First-principles data

Crystal & Symmetry & Case & Method & Remark & Energy difference ΔE with respect to the Amm2 ordered configuration [meV/atom] \\
\hline
La$_{3}$Rh$_{2}$ZnGa$_{2}$ & Imm2, no. 44 & - & HSE12s & doubtful: it includes the strain energy of another functional's geometry & 0.499 \\
PbHg$_{3}$Te$_{4}$ & Pm, no. 6 & - & PET-MAD-S 1.6 (machine-learned potential) & doubtful: a label or description may not fit the structure that was computed & -0.023 \\
Zr2IClBr4 & Cm & Cm order with 67% unlike pairs & vdW-DF-cx & doubtful: it includes the strain energy of another functional's geometry & 1.145 \\
B2PN & Cmm2 & Pmm2 order with 67% unlike pairs & PET-OMAD-S (machine-learned potential) & doubtful: it includes the strain energy of another functional's geometry & 1.724 \\